First-principles data

- Au1 Pd5 Te1 in P4/mmm, #123: r2SCAN computed band gap with spin-orbit coupling 0.00 eV